Simulation summary

crystal & case & functional & isotropic ¹⁷O HFCC [MHz] & ¹⁷O axial hyperfine parameter b with A∥ = a + 2b [MHz] & ¹⁷O quadrupolar coupling constant C$_Q$ [MHz] & net spin within the atom's Voronoi cell [electrons] \\
\hline
α-quartz SiO$_2$ & P-on-Si substitution paired with a vacant Si site, charge 0, spin 1/2, about C1 symmetry, nucleus: O with 1 O at 1.33 Å, part of the defect and with the most spin & DD-PBE0 on HSE06 geometries & -63.7 & -128 & 20.8 & 0.766 \\
monoclinic HfO$_2$ & Ru-on-Hf substitution, charge +1, spin 3/2, about C1 symmetry, nucleus: O with 1 Ru at 1.93 Å and 2 Hf at 2.11 Å, 1.93 Å from the atom with the most spin & PBEsol on HSE06 geometries & -2.48 & -4.70 & -4.19 & 0.117 \\